carbon-doped oxide (SiCOH) with one CH3 per Si (amorphous Si₂₂C₂₂O₃₃H₆₆ model), reaction Si-O + H2 → Si-H + H-O of one molecule with one Si-O bond, for a single site chosen for its low-energy product, bond length 1.63 Å, the Si under attack bound to 3 O and 1 C and the departing O to 2 Si at 135° to that bond; transition-state theory on r2SCAN+rVV10 (remark: not checked against measurements; the glass is a bond-switching model; may be several orders of magnitude too high; no tunnelling or back reaction); log10 of the reaction rate constant k in s⁻¹ at 25 °C, starting from the molecular precursor state beside the bond: -26.3; log10 per-bond rate (s⁻¹, equilibrated with 1 bar of gas, 25 °C): -37.0